First-principles data

At the r²SCAN+rVV10 level, Y2SnSe (space group I41/amd) shows an enthalpy of formation of -1.50 eV per atom.

At the G0W0 with the Bethe-Salpeter equation (from r²SCAN) level, Ga$_{2}$GeO$_{5}$ (space group #2) (remark: estimated for the indirect exciton, with the direct one at 5.17 eV) shows a calculated optical band gap (G0W0-BSE) of 5.07 eV.

At the r²SCAN level, Pt3Ga5Ge (space group C2/c) shows a K$_{0}$ of 125 GPa.

At the r²SCAN level, the (201) Ta$_{2}$V$_{2}$C$_{3}$ surface (space group #12) shows a WF of 3.77 eV.

According to r²SCAN, Ti$_{2}$MoAu (space group #225) has a mean atomic volume of 16.0 A^3/atom.

According to the study of adsorption in HSE06 (starting from r²SCAN's structures), the (110) CaIrGa$_{3}$ surface (space group #221) has an adsorption energy E$_{ads}$ of S at the HSE06 level of -1.965 eV.

At the the study of doping limits (r²SCAN+rVV10, against HSE06's band edges) level, SrCu$_{2}$GeSe$_{4}$ (space group #40) shows an n-type Fermi-level pinning position below the conduction band edge of 0.84 eV and a p-type pinning energy relative to the VBM of 0.01 eV.

According to HSE, ZrMoO5 (space group C2/c) (remark: without LO-TO splitting) has a highest optical phonon frequency at Γ of 1008 cm⁻¹.

According to r²SCAN, the (201) Zn$_{2}$Sn$_{2}$As$_{3}$P surface (space group #5) has a specific surface energy of 0.78 J m-2.

According to RPBE, the (11$\bar{2}$0) IrO$_{3}$ surface (space group #167) (remark: relaxed again to a volume 8% larger than its try's) has a hydrogen adsorption energy calculated with the RPBE functional of -1.18 eV.

According to an optimally tuned hybrid (PBE-based), Na$_{2}$MoO$_{4}$ (space group #227) has a tuned fraction of short-range exact exchange of 24.3 % and a quadratic spread of the Wannier function used to tune the functional of 1.06 Å².

At the r²SCAN+rVV10 level, Sr$_{3}$Ni$_{2}$Al$_{9}$ (space group #71) shows an enthalpy of formation of -0.29 eV per atom.

At the G0W0 from r²SCAN (with r²SCAN's spin-orbit coupling added) level, Ge$_{2}$TeSe (space group #166) shows a smallest direct bandgap in single-shot GW (G₀W₀) with spin–orbit effects of 0.38 eV and a lowest direct bandgap relative to the fundamental bandgap (one-shot GW with spin-orbit interaction) of 0.02 eV.

At the r²SCAN+rVV10 level, Sr$_{4}$CaO$_{5}$ (space group #87) shows a K$_{0}$ of 100 GPa.

According to the study of doping limits (r²SCAN, against HSE06's band edges), Ba2ZnN2 (space group I4/mmm) has an n-type Fermi-level pinning position below the conduction band edge of -0.73 eV and a p-type pinning energy relative to the VBM of 0.94 eV.

According to r²SCAN, ScZr3CON2 (space group P4/mmm) has an enthalpy of formation of -1.94 eV per atom.